Crystal, Case, Method, Remark, Minimum Xe ion energy to give the threshold recoil (for any lasting damage) [eV], Minimum electron energy to give the threshold recoil (for any lasting damage) [keV]
HfO2, "O knock-on, monoclinic baddeleyite structure, axes a < b < c, β = 99°, bonded to 3 Hf, 192-atom cell at 0 K, kicked along [1 -0.98 0.34], 17° from pointing at a bonded neighbour, on a line that passes 0.6 Å from the Hf atom 2.0 Å ahead", r2SCAN molecular dynamics, this method missed its lab check in oxides; the pseudopotentials are a few % off in the closest collision; from the kinematics of one head-on collision with a free atom, 106, 242